LDA predicts that a 2D slab of ReMoS3Se (space group P2/m) (thickness of 3 layers) (remark: doubtful) has a work function Φ of 4.80 eV.